Calculated properties

Within r2SCAN+rVV10, the reaction Si-Si + H2O → Si-OH + H-Si of one molecule with one Si-Si bond in hydrogenated amorphous silicon carbide (SiC:H) with 42% H (modelled as Si40C44H60) (at one 2.41 Å bond picked as typical, with the attacked Si bonded to 3 C and 1 Si, and the leaving Si to 3 C and 1 Si at angles of 100°, 104° and 118° to the bond, at the transition state) (remark: the glass is a bond-switching model; the highest of 2 saddles) is found to have a magnitude of the imaginary frequency with all other glass atoms fixed of 1293 cm⁻¹, a r(Si_attacked···Si_leaving) of 2.86 Å, a Si(attacked)–O(molecule) distance of 1.70 Å, an O–H distance (O from the molecule, H the transferred atom) of 2.75 Å and a r(leaving Si···transferred H) of 1.94 Å.